Simulation summary

With PBEsol, we obtain for beta-zirconium monosilicide a transverse sound velocity v_t of the polycrystalline aggregate of 4.119 km s⁻¹ and a Debye temperature from elastic wave velocities of 525.9 K. Calculations on cubic BNbRu3 (space group Pm-3m) with HSE06 (remark: without LO-TO splitting) yield a maximum zone-center phonon frequency (no LO-TO splitting) of 694 1/cm. Calculations on orthorhombic ordered Ga0.75Al0.25P0.5Sb0.5 (space group Cmm2) (+3% uniaxial strain along [001]) with BLYP yield a cell volume per atom of 27.5 Å³ per atom. Calculations on monoclinic AlGa2Te3 (space group C2/m) (-1.2% uniaxial strain along [010]) with rVV10 yield a cell volume per atom of 31.5 Å³ per atom. With PBEsol, we obtain for trigonal C4HfNbSi2 (space group P3m1) a minimum optical phonon frequency ω_min at the Γ point (imaginary modes negative) of 49.65 1/cm. Calculations on tetragonal AuGa2Ti (space group P4/mmm) with BLYP yield a cell volume per atom of 17.4 Å³ per atom. With optB88-vdW, we obtain for LuCuO2 (space group P63/mmc) (-1.5% biaxial strain in the (10-10) plane) a computed electronic band gap of 2.49 eV. Calculations on BaAu5Zn (space group I-4m2) with PET-OMat-S (machine-learned potential) yield a stiffness matrix element C44 of 19.49 GPa and a Poisson's ratio ν_H in the Hill approximation of 0.408. Calculations on orthorhombic AsCaP3Pd2 (space group Imm2) with BEEF-vdW yield a cell volume per atom of 20.6 Å³ per atom. Calculations on Li3YSb2 (space group P-3m1) with WC yield a cell volume per atom of 20.8 Å³ per atom. Calculations on orthorhombic K2PdS2 (space group Cmc21) with PBEsol+DMFT yield a max. long-lived d moment (PM state) of 0.027 Bohr magnetons and a maximum instantaneous local moment of a d shell of 0.789 Bohr magnetons. With r²SCAN, we obtain for trigonal BiCsHIn (space group P3m1) (remark: doubtful: the gap is so narrow that the bands may be inverted) a directionally averaged hole effective mass (harmonic mean) of 0.059 mₑ. With PET-MAD-S 1.6 (machine-learned potential), we obtain for HfRu2As2 (space group I4/mmm) a stiffness matrix element C44 of 12.85 GPa and a Poisson's ratio ν_H in the Hill approximation of 0.402. With HSE06, we obtain for rhombohedral Ba3OS4Ti (space group R3m) a cell volume per atom of 29.6 Å³ per atom. With r²SCAN, we obtain for 4H-copper (remark: doubtful) a mean carrier speed at the Fermi energy of 10.18 10⁵ m/s. Calculations on orthorhombic AgBiCu2 (space group Pmmn) with r2SCAN+SOC yield a DOS within ~0.2 eV of E_F of 0.302 states/eV per atom. With rev-vdW-DF2, we obtain for rhombohedral Be2Mg3Se5 (space group R3m) a computed lowest direct bandgap of 2.593 eV. Calculations on orthorhombic Bi2InO4Sc3 (space group Amm2) with r²SCAN (remark: doubtful: the cell and its end members may not have kept one structure) yield an E_mix (ref. Sc2BiO2 and In2BiO2, both I4/mmm) of -7.440 meV per atom. With B3LYP+SOC, we obtain for Cd4SSeTe2 (space group R3m) a computed lowest direct bandgap of 0.823 eV. With AM05, we obtain for SrPdSi3 (space group I4mm) a cell volume per atom of 18.2 Å³ per atom. Calculations on cubic LiNaS (space group F-43m) with r²SCAN yield a cell volume per atom of 19.4 Å³ per atom. With r²SCAN, we obtain for LiLa2AuO2Te2 (space group P-4m2) (-0.75% biaxial strain in the (001) plane) a strain energy of 0.950 meV per atom and an average in-plane stress (tensile positive) of -0.939 GPa. Calculations on CsLiGeF6 (space group P312) (-1.5% biaxial strain in the (0001) plane) with HSE06 yield a computed lowest direct bandgap of 8.575 eV, a strain energy of 1.273 meV per atom and an average in-plane stress (tensile positive) of -0.812 GPa. Calculations on tetragonal Ca3STe2 (space group I4/mmm) with r²SCAN (remark: doubtful) yield an electron effective mass m* of 0.37 mₑ.